Calculated properties

According to r2SCAN, a (0001) film of Ti2W3 (around 9 Å thick, {111} surface in the parent cubic setting, substitutional Ge on the outermost Ti sites) has an average DOS within approximately ±0.2 eV of the Fermi level of 0.825 states/eV per atom.
According to HISS, NpSbSe [No. 129] has a maximum atom-resolved spin moment of 3.724 μ_B.
At the revTPSS level, K2SiP2 [No. 72] shows an atomic volume of 27 Å3/atom.
According to r2SCAN, the (100) surface of Na2UO4 [Pbam] (14.2 Å film) has a valence band maximum below the vacuum level of 6.0 eV.
According to LDA, TaMoC2 [No. 123] has an average DOS within approximately ±0.4 eV of the Fermi level of 0.465 states/eV per atom.
According to PBEsol, LiNbO3-type ZnGeO3 [No. 161] has a calculated largest eigenvalue gap in the neighborhood of the Fermi level of 1.595 eV and a calculated HOMO-LUMO energy gap ΔE_HL of 1.595 eV.
At the r2SCAN level, a neutral W vacancy defect (14-fold site) in W8Cr [No. 139] (27-atom supercell) shows a mean radial displacement of the defect's first coordination shell (positive outward) of -0.008 Å and a largest displacement magnitude among host-lattice atoms of 0.046 Å.
At the HSE06+D3 level, a sheet of CdAt2 [No. 166] (3-layer slab) shows a valence band maximum below the vacuum level of 6.3 eV.
At the GAM level, a neutral N interstitial in In3Ga2N5 [No. 8] (30-atom supercell) (remark: doubtful: the moment doesn't fit the electron count, so bands are partly filled on this k-mesh) shows a cell spin magnetic moment of 1.123 μ_B and a maximum atom-resolved spin moment of 0.364 μ_B.
At the MS-B86bl level, the PtTe5(1 0 0) surface [No. 65] (8.2 Å thick layer) shows a WF of 4.6 eV.
At the BLYP level, the LaRuGe3(1 0 0) surface [No. 107] (4.4 Å thick layer) (remark: doubtful: it includes the strain energy of another functional's geometry) shows a specific surface energy of 0.6 J/m2.
According to LDA, SnSi6C [No. 156] (remark: doubtful: the k-mesh, or the interpolation on it, may be too coarse) has an average DOS within approximately ±0.4 eV of the Fermi level of 0.153 states/eV per atom.